At the PBEsol level, Cs5AuCl4 in #12 (remark: doubtful) shows a CBM effective mass of 1.10 mₑ.
According to rSCAN, MnCo2Pb in #225 has a magnetic moment of 1.36 μB/atom.
According to PBEsol, Mn4AgC2As in #187 has a C33 of 274.4 GPa, a C44 of 68.49 GPa, a maximum site-projected spin moment of 2.093 μB, an isotropic Poisson ratio (VRH) of 0.308, a polycrystalline longitudinal sound velocity of 5.955 km s⁻¹ and a transverse wave speed c_T in a polycrystalline solid of 3.135 km s⁻¹.
According to PBEsol, ordered In0.4Al0.6As0.6P0.4 in #44 has a CBM effective mass of 0.12 mₑ.
According to HSE06+D3(BJ), C6H18B3Cl6N3Pb3 in #161 has a calculated minimum direct band gap of 4.439 eV, an arithmetic mean of the Voigt and Reuss shear moduli of 6.40 GPa, a VRH Young's modulus of 16.33 GPa, a C11 of 26.71 GPa, a C12 of 7.80 GPa and a C13 of 7.04 GPa.
According to WC, CaAu4Ag2 in I4/mmm has an electronic DOS in a window of about ±0.2 eV centered on the Fermi energy of 0.315 states/eV per atom.
At the HSE06 level, NbFeAs in #189 (remark: not the ground state) shows an electronic DOS in a window of about ±0.2 eV centered on the Fermi energy of 0.364 states/eV per atom, a spin polarization near E_F of -1.12 % and a maximum site-projected spin moment of 2.666 μB.
According to PBEsol, BaSrCu3O5 in #12 (ordered C2/m structure with 80% unlike-atom pairs) has a formation energy of -1.53 eV per atom.
At the r2SCAN level, Y3Pt4As4 in #71 shows a density of 10.31 g/cm3, an average distance from each atom to its closest neighbor of 2.587 angstrom, an a of 4.025 angstrom, a b-axis length of 4.294 angstrom, a c-axis length of 25.10 angstrom and a mean radius of the first coordination shell around the platinum site of 2.515 angstrom.
At the r2SCAN level, Hf2NbTl in #63 shows a θ_D from the mean sound velocity of 230.1 K.
According to r2SCAN, Cs3AuGe4 in #59 (biaxially strained by -1.2% in the (001) plane) has a harmonic mean of the directional hole effective masses of 0.467 mₑ, a ΔE vs. the undeformed cell of 1.615 meV per atom and a ⟨σ_∥⟩ (tension positive) of -0.451 GPa.
At the r2SCAN level, NaLiBeGeSe4 in #82 ([001] axis strained uniaxially by +0.5%) shows a CBM effective mass of 0.69 mₑ.
According to PET-OMat-S (machine-learned potential), Au2CdSiS3Se in #8 (remark: doubtful: it relaxed to a cell whose proportions differ from the given one's by over 8%) has an arithmetic mean of the Voigt and Reuss shear moduli of 9.78 GPa, a VRH Young's modulus of 23.88 GPa, an isotropic Poisson ratio (VRH) of 0.221, a polycrystalline longitudinal sound velocity of 2.152 km s⁻¹, a transverse wave speed c_T in a polycrystalline solid of 1.288 km s⁻¹ and a θ_D from the mean sound velocity of 145.1 K.
According to HSE06, Ti2ZnN MAX phase has a mean atomic volume of 13.0 Å³ per atom.
According to r2SCAN, WIr7 in #225 has an electronic DOS in a window of about ±0.2 eV centered on the Fermi energy of 0.602 states/eV per atom.
At the r²SCAN+D3(BJ) level, niobium disulphide in #194 ([11-20] axis strained uniaxially by -1%) shows an a of 3.350 angstrom, a c-axis length of 23.60 angstrom, a density of 4.576 g/cm3, an average distance from each atom to its closest neighbor of 2.467 angstrom, a distance from sulfur to the closest atom in its first coordination shell of 2.464 angstrom and a longest S–X distance (X = first-shell neighbor) of 2.476 angstrom. As measured, unstrained NbS2 (phase not stated) has a density of 4.4 g/cm³.